Simulation summary

Q: What does r2SCAN give for an O atom (bonded to 2 In and 1 Ga; to 2 In and 2 Ga without the defect; 3.87 Å from the defect) at an O vacancy holding two H (charge +2; as one H on metal and a hydroxyl; the missing O was bonded to 2 In and 1 Ga; nearest metals Ga at 1.9 Å, In at 2.3 Å, In at 2.3 Å, Ga at 3.6 Å and In at 3.7 Å) in a-In-Ga-O (cation ratio In:Ga = 1:1) (remark: not checked against measurements; a learned potential made the glass; without the cell's charged background, about 0.2 eV higher per unit of positive charge; with the core hole its sign may differ)?
A: The initial-state O 1s binding-energy shift (relative to its element's mean in the defect-free film) is 0.02 eV and the initial-state O 1s binding-energy shift (relative to the same atom without the defect) is -0.02 eV.

Task: estimate the r2SCAN result for an O atom (bonded to 2 In and 1 Zn; 3.15 Å from the defect) at an O vacancy holding one H (charge -1; as H on metal; the missing O was bonded to 2 In and 1 Zn; nearest metals In at 1.9 Å, In at 2.0 Å, In at 2.6 Å, Ga at 3.2 Å and Ga at 3.3 Å) in amorphous phase of InGaZnO<sub>4</sub> (270 K/ps quench) (remark: not checked against measurements; a learned potential made the glass; metals trap two of the electrons, and in HSE06 such forms are almost never as stable as charge +1; includes a lasting rearrangement of the glass; without the cell's charged background, about 0.2 eV higher per unit of positive charge; with the core hole its sign may differ).
Answer: initial-state O 1s binding-energy shift (relative to its element's mean in the defect-free film) -0.34 eV and initial-state O 1s binding-energy shift (relative to the same atom without the defect) 0.15 eV

Q: What does r2SCAN give for an O atom (bonded to 1 In, 1 Ga and 1 Zn; 3.32 Å from the defect) at interstitial H (charge -1; as H on metal; nearest metals Zn at 1.7 Å, In at 2.0 Å, Ga at 2.7 Å, In at 3.2 Å and In at 3.3 Å) in a-InGaZnO (In:Ga:Zn = 2:1:1) (remark: not checked against measurements; a learned potential made the glass; usually not the lowest form at this charge; without the cell's charged background, about 0.2 eV higher per unit of positive charge; with the core hole its sign may differ)?
A: The initial-state O 1s binding-energy shift (relative to its element's mean in the defect-free film) is -0.32 eV and the initial-state O 1s binding-energy shift (relative to the same atom without the defect) is -0.04 eV.

Q: What does r2SCAN give for an O atom (bonded to 1 In and 3 Zn; 2.73 Å from the defect) at an O vacancy holding two H (charge 0; as two H on metals; the missing O was bonded to 2 In and 2 Zn; nearest metals In at 2.1 Å, Zn at 2.2 Å, Zn at 2.3 Å, In at 2.3 Å and Zn at 3.3 Å) in amorphous In-Zn oxide (In:Zn = 2:1) (remark: not checked against measurements; a learned potential made the glass; with the core hole its sign may differ)?
A: The initial-state O 1s binding-energy shift (relative to its element's mean in the defect-free film) is 0.04 eV and the initial-state O 1s binding-energy shift (relative to the same atom without the defect) is 0.28 eV.

Task: estimate the r2SCAN result for an O atom (neighbours Zn at 1.90 Å (which has 4 O), Zn at 2.05 Å (4 O), In at 2.14 Å (6 O); 2.98 Å from the defect) at an O vacancy (charge +2; the missing O was bonded to 1 In, 1 Ga and 1 Zn; nearest metals Zn at 2.3 Å, Ga at 2.7 Å, In at 3.0 Å, In at 3.1 Å and Ga at 3.4 Å) in a-InGaZnO (In:Ga:Zn = 2:1:2) (remark: not checked against measurements; a learned potential made the glass; without the cell's charged background, about 0.2 eV higher per unit of positive charge; with the core hole its sign may differ).
Answer: initial-state O 1s binding-energy shift (relative to its element's mean in the defect-free film) -0.43 eV and initial-state O 1s binding-energy shift (relative to the same atom without the defect) -0.47 eV

Task: estimate the r2SCAN result for an O atom (bonded to 3 In; 3.87 Å from the defect) at interstitial H (charge -1; as H on metal; nearest metals In at 1.7 Å, In at 2.4 Å, In at 3.1 Å, Zn at 3.3 Å and Zn at 3.6 Å) in amorphous In-Ga-Zn oxide (In:Ga:Zn = 4:2:3) (remark: not checked against measurements; a learned potential made the glass; usually not the lowest form at this charge; without the cell's charged background, about 0.2 eV higher per unit of positive charge; with the core hole its sign may differ).
Answer: initial-state O 1s binding-energy shift (relative to its element's mean in the defect-free film) -0.20 eV and initial-state O 1s binding-energy shift (relative to the same atom without the defect) 0.03 eV

Q: What does r2SCAN give for an O atom (bonded to 3 In and 1 Zn; 3.18 Å from the defect) at an O vacancy (charge 0; the missing O was bonded to 3 In and 1 Zn; nearest metals In at 1.7 Å, In at 1.8 Å, In at 2.7 Å, Zn at 2.7 Å and In at 3.6 Å) in a-InGaZnO (In:Ga:Zn = 5:1:3) (remark: not checked against measurements; a learned potential made the glass; with the core hole its sign may differ)?
A: The initial-state O 1s binding-energy shift (relative to its element's mean in the defect-free film) is 0.25 eV and the initial-state O 1s binding-energy shift (relative to the same atom without the defect) is -0.17 eV.

Task: estimate the r2SCAN result for an O atom (bonded to 3 Ga; 3.63 Å from the defect) at interstitial H (charge -1; as a hydroxyl; nearest metals Zn at 2.4 Å, In at 2.7 Å, In at 2.8 Å, Ga at 2.8 Å and Ga at 3.0 Å) in a-InGaZnO (In:Ga:Zn = 1:3:2) (remark: not checked against measurements; a learned potential made the glass; it may ionize in a larger cell; metals trap two of the electrons, and in HSE06 such forms are almost never as stable as charge +1; without the cell's charged background, about 0.2 eV higher per unit of positive charge; with the core hole its sign may differ).
Answer: initial-state O 1s binding-energy shift (relative to its element's mean in the defect-free film) -0.04 eV and initial-state O 1s binding-energy shift (relative to the same atom without the defect) 0.03 eV

Task: estimate the r2SCAN result for an O atom (neighbours Ga at 2.02 Å (which has 6 O), In at 2.17 Å (6 O), In at 2.19 Å (6 O), In at 2.22 Å (6 O)) in a-InGaZnO (In:Ga:Zn = 3:1:2) (defect-free, quenched sample 3) (remark: not checked against measurements; a learned potential made the glass).
Answer: initial-state O 1s binding-energy shift (relative to its element's mean in the defect-free film) -0.34 eV

Task: estimate the r2SCAN result for an O atom (bonded to 4 In; 3.99 Å from the defect) at an O vacancy holding one H (charge +1; as H on metal; the missing O was bonded to 4 In; nearest metals In at 2.2 Å, In at 2.3 Å, In at 2.5 Å, In at 2.7 Å and Zn at 2.9 Å) in a-In-Zn-O (cation ratio In:Zn = 5:1) (remark: not checked against measurements; a learned potential made the glass; without the cell's charged background, about 0.2 eV higher per unit of positive charge; with the core hole its sign may differ).
Answer: initial-state O 1s binding-energy shift (relative to its element's mean in the defect-free film) 0.42 eV and initial-state O 1s binding-energy shift (relative to the same atom without the defect) 0.14 eV

Task: estimate the r2SCAN result for an O atom (bonded to 2 In and 1 Ga; to 2 In and 2 Ga without the defect; 2.46 Å from the defect) at an O vacancy (charge +2; the missing O was bonded to 1 In and 2 Ga; nearest metals Ga at 1.7 Å, Ga at 2.1 Å, In at 2.8 Å, Zn at 3.0 Å and Ga at 3.4 Å) in a-InGaZnO (In:Ga:Zn = 1:4:1) (remark: not checked against measurements; a learned potential made the glass; without the cell's charged background, about 0.2 eV higher per unit of positive charge; with the core hole its sign may differ).
Answer: initial-state O 1s binding-energy shift (relative to its element's mean in the defect-free film) -0.39 eV and initial-state O 1s binding-energy shift (relative to the same atom without the defect) -0.14 eV

Task: estimate the r2SCAN result for an O atom (of a hydroxyl; neighbours Zn at 2.09 Å (which has 4 O), In at 2.16 Å (6 O), Zn at 2.18 Å (6 O); H at 0.977 Å; 0.98 Å from the defect) at interstitial H (charge +1; as a hydroxyl; nearest metals Zn at 2.4 Å, Zn at 2.6 Å, In at 2.7 Å, In at 2.7 Å and In at 2.8 Å) in amorphous In-Ga-Zn oxide (In:Ga:Zn = 2:2:1) (remark: not checked against measurements; a learned potential made the glass; without the cell's charged background, about 0.2 eV higher per unit of positive charge; with the core hole its sign may differ).
Answer: initial-state O 1s binding-energy shift (relative to its element's mean in the defect-free film) 1.03 eV and initial-state O 1s binding-energy shift (relative to the same atom without the defect) 1.75 eV